First-principles data

## triclinic C$_8$H$_8$Cl$_2$N$_4$Pd [P$\bar{1}$, triclinic]
r²SCAN+rVV10 results
occupation n_1s per H atom: 0.7
H 1s-band center vs. VBM (occupied states): -6.26 eV
occupation n_3p per Cl atom: 5.5
Cl 3p-band center vs. VBM (occupied states): -1.69 eV

## cubic Cr$_2$V$_2$OF$_6$ [Fd$\bar{3}$m, cubic]
r²SCAN+U results
main component V$_{zz}$ of the EFG tensor at F: -2.37 ×10²¹ V/m²
F quadrupolar asymmetry parameter η$_Q$: 0.57